Computed values

Calculations on Ta4Mn11O21 (space group P-3c1) with r2SCAN+U yield a hole mass (in the ab plane) of 3.3 m_e.

Calculations on TiGe2O6 (space group C2/c) with r2SCAN yield an elastic constant (C11) of 165 GPa, an elastic constant (C12) of 64.6 GPa, an elastic constant (C13) of 62.0 GPa, an elastic constant (C22) of 155 GPa, an elastic constant (C23) of 59.0 GPa and an elastic constant (C33) of 169 GPa.

Calculations on USrNa2Br8 (space group P2/m) with r2SCAN+U shifted to the HSE06 gap yield an onset of direct absorption at 1 per μm of 3.00 eV, a computed onset above band gap of 0.12 eV, an onset of direct absorption at 10 per μm of 4.33 eV, a direct absorption at 589 nm of 0.00 per μm and an efficiency of an ideal solar cell 0.5 μm thick by direct absorption of 3.1 %.

With r2SCAN, we obtain for Al2PdRh (space group P4/mmm) a states at the Fermi level of 0.41 per eV per atom.

With r2SCAN, we obtain for CeCdTl (space group P63/mmc) a field gradient Vzz (Cd) of 8.96 ×10²¹ V/m², a field gradient's asymmetry (Cd) of 0.02, a field gradient Vzz (Tl) of 12.6 ×10²¹ V/m² and a field gradient's asymmetry (Tl) of 0.00.

Calculations on Au3RuY4 (space group P4/mmm) with r2SCAN yield a mean Bader basin volume (Y) of 15.3 Å³, a mean Bader basin volume (Ru) of 27.3 Å³ and a mean Bader basin volume (Au) of 29.6 Å³.

With r2SCAN+rVV10, we obtain for In2Sr3As4 (space group Pnnm) a mean Bader basin volume (Sr) of 20.0 Å³, a mean Bader basin volume (In) of 23.2 Å³ and a mean Bader basin volume (As) of 37.6 Å³.

Calculations on ZrTe2 (space group P63mc) with r2SCAN+rVV10 yield an interband ε2 (0.5 eV) of 0.07, an interband ε2 (0.75 eV) of 3.9, an interband ε2 (1 eV) of 13, an interband ε2 (1.25 eV) of 26, an interband ε2 (1.5 eV) of 26 and an interband ε2 (2 eV) of 7.0.

With r2SCAN, we obtain for W6Ta5Ti (space group Immm) a states at the Fermi level per eV per atom of its element (Ti 3d) of 1.17, a states at the Fermi level per eV per atom of its element (Ta 5d) of 0.51 and a states at the Fermi level per eV per atom of its element (W 5d) of 0.90.

With r2SCAN, we obtain for Mn8MoSc3 (space group P1) a resistivity times mean free path along worst axis of 54.8 ×10⁻¹⁶ Ω m².

With r2SCAN+rVV10, we obtain for Bi2Sn3S8 (space group C2/m) an electrons per atom (filled shells, Bi 6s) of 1.9, a band centre from the valence band top (filled shells, Bi 6s) of -10.94 eV, an electrons per atom (filled shells, Bi 6p) of 2.1, an electrons per atom (filled shells, Sn 5s) of 1.4, a band centre from the valence band top (filled shells, Sn 5s) of -7.54 eV and an electrons per atom (filled shells, Sn 5p) of 1.9.

With r2SCAN+rVV10 shifted to the HSE06 gap, we obtain for RbBiSeS (space group R3m) a refractive index at 589 nm (across c) of 3.37 and a refractive index at 589 nm (along c) of 2.91.